Computed values

gas-phase dissociative ionization e⁻ + Ti(C5Me5)H3 → TiH3 + C5Me5⁺ + 2 e⁻ by r2SCAN-D4//ωB97X-D3(BJ) (remark: not checked against measurements) -> thermochemical threshold energy at 0 K 10.52 eV
zinc-blende BN, vanadium atom occupying a B lattice site, charge +1, spin 1/2, about D2d symmetry, nucleus: B with 4 N at 1.56 to 1.57 Å, 3.62 Å from the atom with the most spin, mean of 2 alike by HSE (remark: in a test radical the isotropic part was over 25% off the all-electron value) -> principal ¹¹B hyperfine value (smallest in size) -0.50 MHz, principal ¹¹B hyperfine value (middle in size) -0.51 MHz, principal ¹¹B hyperfine value (largest in size) 1.10 MHz, core-polarization part of the isotropic ¹¹B hyperfine coupling 0.00 MHz